formula; functional; grain-boundary segregation free energy ΔG_seg [eV]; E_seg,min [eV]; solute relaxation volume [Å^3]
Tc in Ti at 850 K; r2SCAN; -0.861; -0.871; -4.184
cobalt containing dissolved copper at 650 kelvin; r2SCAN; -0.177; -0.308; 0.328
silver containing dissolved scandium at 550 kelvin; r2SCAN; -0.098; -0.180; 3.355
molybdenum containing dissolved titanium at 550 kelvin; r2SCAN; 0.032; 0.005; -0.261
tantalum containing dissolved rhodium at 400 kelvin; r2SCAN; -0.335; -0.275; -5.651
nickel containing dissolved cobalt at 400 kelvin; r2SCAN; -0.057; -0.047; 0.171
ruthenium containing dissolved tantalum at 850 kelvin; r2SCAN; -0.294; -0.303; 4.084
Si in Ti at 400 K; r2SCAN; -0.219; -0.228; -7.169